r²SCAN+U gives Fe2LiO3 (P-1) a net magnetization of 0.00 Bohr magnetons per atom.
r²SCAN+rVV10 predicts that AgSr2O2Br (R-3m) has a net magnetization of 0.00 Bohr magnetons per atom.
r²SCAN+D4 predicts that HfS3 (P21/m) has a net magnetization of 0.00 Bohr magnetons per atom.
r²SCAN+rVV10 gives InOHF2 (Cc) a net magnetization of 0.00 Bohr magnetons per atom.
DFT (PBE) gives MoOs2Ir (Cmcm) a net magnetization of 0.00 Bohr magnetons per atom.
DFT (r2SCAN) gives Cr2NaO4 (C2/m) a net magnetization of 0.71 Bohr magnetons per atom.
r²SCAN+rVV10 gives PtMnTe3 (P-3m1) a net magnetization of 0.00 Bohr magnetons per atom.
r²SCAN+U predicts that spinel Cr4FeLiO8 (remark: the magnetic order is undecided) has a net magnetization of 0.07 Bohr magnetons per atom. In the lab, Li0.5Fe0.5Cr2O4 (alloy, spinel, F-43m) shows a saturation moment per atom of 0.0143 μB (0 K).